monoclinic Pd₅Ni₄ [#12] | PET-OMat-S (machine-learned potential) (remark: without LO-TO splitting) | highest-frequency Γ mode without LO–TO splitting 230 cm^-1
trigonal copper(II) hexafluorozirconate [#147] | DFT-r2SCAN | cell volume per atom 14.1 Å3/atom